Calculated properties

DFT-HSE06 run on diamond cubic silicon (Fd-3m), substitutional barium impurity, off-site Ba, q = +1, total spin moment 1 μ_B (remark: from a small supercell, whose images affect the defect strongly; rough, as an atom is too loosely held to be harmonic) finished: on-site force constant of Ba (softest direction) = 2.6 eV/Å², on-site force constant of Ba (intermediate direction) = 6.0 eV/Å², on-site force constant of Ba (stiffest direction) = 8.5 eV/Å²